First-principles data

| Crystal | Symmetry | Case | Theory | Remark | Substitutional energy [eV] |
|---|---|---|---|---|---|
| LaYOs₄ | F-43m, no. 216 | Zr atom occupying an Y lattice site (Zr(Y)), on 1 of 4 sublattice sites | TM | doubtful: it includes the strain energy of another functional's geometry | -0.02 |
| Nb₅W₄ | I4/mmm, no. 139 | Zr atom occupying a Nb lattice site (Zr(Nb)) (8-fold site), on 1 of 15 sublattice sites | DFT-PBEsol | - | 0.50 |
| Ca₂NiSn₂ | C2/m, no. 12 | Al atom occupying a Sn lattice site (Al(Sn)) (9-fold site), on 1 of 12 sublattice sites | optPBE-vdW | doubtful: it includes the strain energy of another functional's geometry | 0.83 |
| Rh₂CuSi | Fm-3m, no. 225 | Ru atom occupying a Rh lattice site (Ru(Rh)), on 1 of 16 sublattice sites | DFT-HSE06 | - | 0.90 |
| AuCu2Zn | Pmmm | Ag substituting for Cu, 1 in 16 | DFT-PBEsol | - | 0.23 |
| InGa₆P₃As₄ | R3m, no. 160 | Ge atom occupying a Ga lattice site (Ge(Ga)) (site 1 of 6), on 1 of 18 sublattice sites | DFT-r2SCAN | - | 1.76 |
| Pb₃SnSSe₃ | Pmm2, no. 25 | As atom occupying a Se lattice site (As(Se)) (site 2 of 3), on 1 of 12 sublattice sites | BEEF-vdW | doubtful: the cells may differ in a second way, such as a distortion that only some of them made, so their differences needn't come from the stated change | 1.33 |
| FeSb₄ | C2, no. 5 | Pt atom occupying a Fe lattice site (Pt(Fe)), on 1 of 6 sublattice sites | DFT-HSE06 | doubtful: it includes the strain energy of another functional's geometry | -1.42 |
| Te2Se | R3m | Bi substituting for Se, 1 in 16 | r2SCAN+rVV10 | doubtful: it includes the strain energy of another functional's geometry | 0.71 |
| Ge₃N₄ | I4₁/amd, no. 141 | Fe atom occupying a Ge lattice site (Fe(Ge)) (4-fold site), on 1 of 12 sublattice sites | vdW-DF2 | - | 1.13 |
| D022 TaAl3 | I4/mmm | Zr substituting for Ta, 1 in 9 | DFT (LDA) | doubtful: it includes the strain energy of another functional's geometry | -0.58 |
| Pd₃InAs | P1, no. 1 | Ag atom occupying an In lattice site (Ag(In)) (site 1 of 2), on 1 of 6 sublattice sites | DFT-HSE06 | doubtful: it includes the strain energy of another functional's geometry | 1.35 |
| CsC2N2I3 | Pmmn | Si substituting for N, 1 in 8 | r2SCAN+D4 | doubtful: the cell isn't fully relaxed | 4.02 |
| YCu2BiO2Se2 | P4mm | P substituting for Se (site 1 of 2), 1 in 8 | DFT-r2SCAN | - | 1.04 |
| AlSBr | C2/m, no. 12 | Ge atom occupying an Al lattice site (Ge(Al)), on 1 of 12 sublattice sites | PET-OMat-S+D3(BJ) (machine-learned potential) | - | 2.76 |
| Ru2NiAgAl6 | C2 | Hg substituting for Al (site 4 of 6), 1 in 18 | DFT-HSE06 | doubtful: it includes the strain energy of another functional's geometry | 2.00 |